First-principles data

Calculations on K₂TiTeS₂ (Cmcm) with r2SCAN+rVV10 yield a Ti–S nearest-neighbor distance of 2.38 Å, a Ti–Te nearest-neighbor distance of 2.58 Å and a K–S nearest-neighbor distance of 3.20 Å.